crystal, space group, case, method, remark, lowest zone-center optical phonon frequency (negative if imaginary) [cm⁻¹]
trigonal PtZn₂, "P3̄m1, No. 164", at the lattice parameters of PtAu₂, PBEsol+SOC, -, 57.69
orthorhombic SiSSe, "Ima2, No. 46", (010) in-plane biaxial strain of +1%, HSE06+D3, -, 48.93
tetragonal Cd₂BeS₂Te, "I4̄m2, No. 119", -, SevenNet-l3i5 (machine-learned potential), -, 27.91
cubic Hf₃ZrO, "Pm3̄m, No. 221", -, vdW-DF3-opt1, -, 113.7
tetragonal CdZrZn₂, "P4/mmm, No. 123", -, PBEsol, -, 90.35
tetragonal In₄AlP₄As, "I4̄m2, No. 119", under an applied pressure of 1 GPa, PBEsol, -, 45.27
trigonal Mg₃Mn₃Se₄Te₂, "P3m1, No. 156", (0001) in-plane biaxial strain of +1%, CHGNet 0.3.0+D3(BJ) (machine-learned potential), not the ground state, 11.30
tetragonal MoP, "I4₁md, No. 109", -, BEEF-vdW, -, 146.2